formula; symmetry; system; functional; remark; result
substitutional fluorine impurity (F_O) in amorphous In-Ga-Zn-O of composition In:Ga:Zn = 3:1:1; -; oxygen site, original nearest neighbors: Zn 1.92 Å, In 2.06 Å, In 2.08 Å; HSE06; "a learned potential made the glass; not checked against measurements; one site in one model; the ion has left its site, so it's more like an interstitial near a neutral vacancy"; transition level below conduction band (+1/-1) -0.53 eV
reaction [TaO(OH)₃(H₂O)₂] + C₂H₄O₂ ⇌ [Ta(C₂H₃O₂)(OH)₄(H₂O)] + H₂O in aqueous solution; -; ligand, in any protonation state: acetate; ωB97M-V/SMD//B3LYP-D4 with no outer waters; not checked against measurements, and ωB97M-V/SMD's mean absolute error on binding constants is 8.1 log units; "log10 of the equilibrium constant at 25 °C 4.5; standard Gibbs energy of reaction at 25 °C -25.5 kJ/mol"
InGaZnO₄ (amorphous, low density, 4.75 g/cm³); -; "Ga atom (neighbours O at 1.86, 1.89, 1.92, 1.97 and 2.05 Å; nearest metal Ga at 2.75 Å; 4.2 Å from the defect) at interstitial H (charge 0; as H on metal; nearest metals Zn at 1.6 Å, Ga at 3.5 Å, Ga at 4.1 Å, Ga at 4.2 Å and In at 4.4 Å)"; HSE06 on r²SCAN geometries; "a learned potential made the glass; this form is never the stable one in HSE06"; "net s spin on the atom (in its PAW sphere) -0.002 electrons; net p spin on the atom (in its PAW sphere) -0.001 electrons; net d spin on the atom (in its PAW sphere) 0.000 electrons"
substitutional nitrogen impurity (N_O) in amorphous In-Ga-Zn-O of composition In:Ga:Zn = 3:1:2; -; charge +1, as N bonded to an O, with O bonded to Ga at 1.99 Å, In at 2.28 Å, and N bonded to In at 2.10 Å, In at 2.14 Å, In at 2.17 Å; r²SCAN; a learned potential made the glass; "O-N bond length 1.540 Å; highest harmonic wavenumber of the defect's atoms, with the host held 765 cm-1; Bader charge of that O -0.86 e; Bader charge of that N -0.93 e"
(1̄11)-oriented monoclinic HfO₂ after surface hydroxylation (2.3 × 10¹⁴ terminal and 2.3 × 10¹⁴ bridging OH groups/cm²); -; "surface O atom (bonded to 3 Hf, and to Hf of the adsorbate; 0.9 Å below the adsorbate-free surface's top heavy atom) beside the adsorbed product of the step O-H* + O-HfBr3* → (O)2HfBr2* + HBr (earlier: HfBr4 binds at O-H and loses Br as HBr), surface coverage 0.76 nm⁻²"; r²SCAN ΔSCF on r²SCAN+rVV10 geometries; "its lab check passed, but had no case like this; the product may have lower forms"; "core-level O 1s binding energy (from the vacuum level of the adsorbate-free surface, calibrated to one measured line) 535.40 eV; core-level O 1s binding-energy shift (relative to the substrate's own line) 0.20 eV; initial-state part of the O 1s shift (relative to the substrate's own line) 0.25 eV; final-state (screening) part of the O 1s shift (relative to the substrate's own line) -0.05 eV"
Sc(C₂H₄)Cl₂ on Al/Sc-terminated Al₃Sc(111); -; -; rev-vdW-DF2; -; "shortest bond from adsorbate Sc to surface Al 2.80 Å; shortest bond from adsorbate Sc to surface Sc 3.54 Å; shortest bond from adsorbate C to surface Al 2.14 Å; shortest bond from adsorbate C to surface Sc 2.31 Å; shortest bond from adsorbate H to surface Sc 2.25 Å; shortest bond from adsorbate Cl to surface Sc 2.64 Å"
wurtzite BeO; -; In at the Be position, defect charge of +1; PBEsol; from a small supercell, whose images affect the defect strongly; "on-site force constant of In (softest direction) 26.7 eV/Å²; on-site force constant of In (intermediate direction) 28.7 eV/Å²; on-site force constant of In (stiffest direction) 28.7 eV/Å²"
AlNb₂C MAX phase; P6₃/mmc; -; RPBE + Boltzmann transport; the same calculation in r2SCAN missed its lab check; "electron mean free path at 295 K, as ρλ over the phonon-limited resistivity (along a) 7.52 nm; electron mean free path at 295 K, as ρλ over the phonon-limited resistivity (along c) 6.29 nm; current-weighted electron mean free path at 295 K (along a) 8.51 nm; current-weighted electron mean free path at 295 K (along c) 7.04 nm"
3-atom Co cluster on Ru(0001), with a full layer of H in fcc hollows; -; lowest-energy motif found, surface reactions not excluded; r²SCAN+rVV10; "this method missed its lab check; it reacts with the surface, and a lower structure may well be missing"; "binding energy per atom against isolated adatoms (positive if bound) 0.78 eV; binding energy per atom against free atoms (positive if bound) 3.94 eV"
HfO₂ with the monoclinic P21/c structure and 6.25% cationic substitution by Si; -; in-plane lattice fixed to the polar phase's (111) plane at +1% biaxial strain, most stable orientation of this phase, one Hf₃₀Si₂O₆₄ special quasirandom structure; r²SCAN+rVV10; the monoclinic phase is strongly distorted; "mean Born effective charge of Si 3.84 e; mean Born effective charge of Hf 5.19 e; mean Born effective charge of O -2.55 e"
bare (0001)-oriented β-Si₃N₄ surface; -; N atom (bonded to 2 C and Hf) of intact adsorbed Hf(NMe2)4, surface coverage 0.67 nm⁻²; r²SCAN on r²SCAN+rVV10 geometries; "the surface is metastable, as it has a lower form; partly dissociated, with a bond stretched by over 18%"; "Bader charge of N (ground state) -1.27 e; Bader charge of N (with the core hole, counting its charge) -1.19 e; adsorbate's gain of Bader electrons with the core hole (which overstates the charge transfer) 0.26"
Ca (single atom) / free-standing pristine 1L 1T-SnS₂; -; -; r²SCAN+rVV10; "not checked against measurements; a trap on the path costs more to leave"; barrier to pass through the sheet from where it lands 2.12 eV